DFT results

[DFT-HSE06] Na2ZnSiS2Se2 (Fmm2), (010) biaxial strain, ε = +2.4%: calculated electronic band gap = 2.08 eV